DFT results

r2SCAN+rVV10 predicts that CsCd₂AsTe (space group P4/mmm) has a crystal density of 5.81 g/cc and an E_coh of 2.45 eV/atom.
DFT (r2SCAN) predicts that BaTi3N4 (space group P4/nmm) has a crystal density of 5.37 g/cc, a formation energy ΔEcp relative to the most competing phases of 139 meV/atom, an E_coh of 6.00 eV/atom and a DOS(EF) of 0.37 per eV per atom.
DFT (r2SCAN) predicts that manganese ruthenium antimonide (Mn₅Ru₆Sb₅) (space group I-4) has a crystal density of 8.72 g/cc, a formation energy ΔEcp relative to the most competing phases of 30 meV/atom, an E_coh of 4.37 eV/atom and a DOS(EF) of 0.44 per eV per atom.
DFT (r2SCAN) gives intermetallic Rh₃Au₂Al₄ (space group I4/mmm) a crystal density of 10.45 g/cc, a formation energy ΔEcp relative to the most competing phases of 28 meV/atom, an E_coh of 5.03 eV/atom and a DOS(EF) of 0.25 per eV per atom.
r2SCAN+rVV10 predicts that zinc selenide has a crystal density of 5.34 g/cc, a formation energy ΔEcp relative to the most competing phases of -494 meV/atom and an E_coh of 3.02 eV/atom. Experiment gives it a density of 5.27 g/cm³ (zincblende) and a cohesive energy of 2.7 eV per atom (zincblende).
DFT (r2SCAN) gives diiron nitride (space group P-1) a crystal density of 6.81 g/cc, a formation energy ΔEcp relative to the most competing phases of 88 meV/atom, an E_coh of 4.73 eV/atom and a DOS(EF) of 0.47 per eV per atom. In experiments on Fe2N (phase not stated), the density is 7.08 g/cm³ (X-ray density).
DFT (r2SCAN) predicts that Fe₂Co₃NiGaSi (space group Pmn2₁) has a crystal density of 8.14 g/cc, a formation energy ΔEcp relative to the most competing phases of 39 meV/atom, an E_coh of 4.79 eV/atom and a DOS(EF) of 0.46 per eV per atom.
r2SCAN+U predicts that Lu₂Bi₂Te₂O₉Cl₂ (space group P1) has a crystal density of 7.35 g/cc and a formation energy ΔEcp relative to the most competing phases of 61 meV/atom.
r2SCAN+rVV10 predicts that strontium bismuth iodide (Sr₂BiI) (space group C2/c) has a crystal density of 5.33 g/cc, a formation energy ΔEcp relative to the most competing phases of -11 meV/atom and an E_coh of 3.46 eV/atom.
r2SCAN+rVV10 gives Ag₆Mg₃P₄S₁₆ (space group Pc) a crystal density of 3.67 g/cc, a formation energy ΔEcp relative to the most competing phases of 31 meV/atom and an E_coh of 3.57 eV/atom.
DFT (r2SCAN) predicts that Ni2Ge (space group P4/nmm) has a crystal density of 8.69 g/cc, an E_coh of 4.63 eV/atom and a DOS(EF) of 0.261 per eV per atom.
DFT (r2SCAN) gives intermetallic YHf₂Re₆ (space group I4₁/amd) a crystal density of 16.40 g/cc, a formation energy ΔEcp relative to the most competing phases of 62 meV/atom, an E_coh of 7.21 eV/atom and a DOS(EF) of 0.97 per eV per atom.
DFT (r2SCAN) gives Zn₂Si₃O₈ (space group P4₃32) a crystal density of 4.60 g/cc and an E_coh of 5.55 eV/atom.
DFT (r2SCAN) gives niobium tin boride (Nb₃Sn₂B₄) (space group Cmmm) a crystal density of 7.46 g/cc, an E_coh of 6.14 eV/atom and a DOS(EF) of 0.346 per eV per atom.
DFT (r2SCAN) gives Y6Ge4SiTe (space group Cmcm) a crystal density of 5.73 g/cc, a formation energy ΔEcp relative to the most competing phases of 55 meV/atom, an E_coh of 4.99 eV/atom and a DOS(EF) of 0.47 per eV per atom.
r2SCAN+rVV10 gives La9C48O8 (space group P-3m1) a crystal density of 4.53 g/cc, a formation energy ΔEcp relative to the most competing phases of 86 meV/atom, an E_coh of 7.38 eV/atom and a DOS(EF) of 0.17 per eV per atom.
DFT (r2SCAN) predicts that PbGeO3 (space group R-3) has a crystal density of 6.76 g/cc, a formation energy ΔEcp relative to the most competing phases of -19 meV/atom and an E_coh of 4.69 eV/atom. As measured, PbGeO3 (phase not stated) has a density of 6.54 g/cm³ (single crystal).
DFT (r2SCAN) predicts that barium platinum arsenide (BaPtAs₂) (space group Cmcm) has a crystal density of 8.52 g/cc, a formation energy ΔEcp relative to the most competing phases of 27 meV/atom, an E_coh of 4.33 eV/atom and a DOS(EF) of 0.32 per eV per atom.
DFT (r2SCAN) predicts that alpha-PdSn₂ has a crystal density of 8.72 g/cc, a formation energy ΔEcp relative to the most competing phases of 7 meV/atom, an E_coh of 3.87 eV/atom and a DOS(EF) of 0.34 per eV per atom.
DFT (r2SCAN) gives Sc2Hf3CN4 (space group I4/mmm) a crystal density of 9.87 g/cc, a formation energy ΔEcp relative to the most competing phases of 12 meV/atom, an E_coh of 7.31 eV/atom and a DOS(EF) of 0.18 per eV per atom.
r2SCAN+rVV10 gives Hg₇Zn₈MnSe₈S₈ (space group R3m) a crystal density of 6.30 g/cc, a formation energy ΔEcp relative to the most competing phases of 77 meV/atom and an E_coh of 2.72 eV/atom.
r2SCAN+rVV10 gives Zr₂PTe₂ (space group P-3m1) a crystal density of 6.09 g/cc, an E_coh of 5.39 eV/atom and a DOS(EF) of 0.326 per eV per atom.
DFT (r2SCAN) gives LiBC (space group P-6m2) a crystal density of 2.15 g/cc, a formation energy ΔEcp relative to the most competing phases of 18 meV/atom, an E_coh of 5.55 eV/atom and a DOS(EF) of 0.04 per eV per atom.
DFT (r2SCAN) gives Ni₈OSe₁₅ (space group Cm) a crystal density of 6.34 g/cc, a formation energy ΔEcp relative to the most competing phases of 70 meV/atom and an E_coh of 3.56 eV/atom.